Calculated properties

Compound & Space group & Method & Volume per atom [Å³/atom] \\
\hline
tetragonal Cu$_9$In$_{11}$Se$_{20}$ & I$\bar{4}$ & r2SCAN & 25 \\
monoclinic HgC$_2$NH$_8$Br$_3$ & P2$_1$/m & r²SCAN+rVV10 & 14 \\
UIrSi & Pnma & r²SCAN+rVV10 & 18 \\
monoclinic ScGa$_7$N$_8$ & Cm & r²SCAN+rVV10 & 12 \\